Within HSE06, HfTiO4 [I41md] is found to have an atomic volume of 11.4 A^3/atom.
Within r2SCAN, TiPt2Al [P4/mmm] is found to have an atomic volume of 14.8 A^3/atom.
Within MACE-MPA-0 (machine-learned potential), MnBiSe2Br [Pnma] (remark: not the ground state) is found to have an atomic volume of 27.2 A^3/atom.
Within HSE06, LaBrI2 [P21/m] is found to have an atomic volume of 37.1 A^3/atom.